- the aqueous half-reaction [MoCl5(H2O)] + e⁻ ⇌ [MoCl5(H2O)]⁻: ωB97M-V/SMD//B3LYP-D4 with no outer waters and a literature proton hydration energy (remark: this method missed its lab check; the method's mean absolute error on like measurements is 0.49 V) standard half-cell reduction potential versus SHE 2.03 V
- the aqueous half-reaction [Mn(NH3)6]³⁺ + e⁻ ⇌ [Mn(NH3)6]²⁺: LC-ωPBE-D3(BJ)/SMD//B3LYP-D4 with no outer waters and a literature proton hydration energy (remark: the same calculation in ωB97M-V/SMD missed its lab check; the method's mean absolute error on like measurements is 0.44 V) standard half-cell reduction potential versus SHE 0.91 V
- aqueous half-reaction [Cu(H2NSO3)(H2O)5]⁺ + e⁻ ⇌ [Cu(H2NSO3)(H2O)3] + 2 H2O, ligand, in any protonation state: sulfamate: ωB97M-V/C-PCM//B3LYP-D4 with no outer waters and a literature proton hydration energy (remark: the same calculation in ωB97M-V/SMD missed its lab check) standard half-cell reduction potential versus SHE 0.82 V
- aqueous half-reaction [SnCl(OH)3(H2O)2] + 2 H⁺ + 2 e⁻ ⇌ [SnCl(OH)(H2O)2] + 2 H2O: ωB97M-V/SMD//B3LYP-D4 with 12 explicit outer waters (remark: the method's mean absolute error on like measurements is 0.19 V) standard half-cell reduction potential versus SHE 0.11 V